DFT results

compound & space group & system & functional & GGA-PBEsol bandgap E$_g$ [eV] \\
\hline
AlO$_3$Sc perovskite & - & compare: mixture & PBEsol & 4.67 \\
CoSn-type PtTl & - & compare: structure & PBEsol & 0.00 \\
ZrTi2Ga & Cmcm & compare: mixture & PBEsol & 0.00 \\